Simulation summary

AlBSb2 (space group P3m1, #156) by r2SCAN meta-GGA => cell volume per atom 24 Å3/atom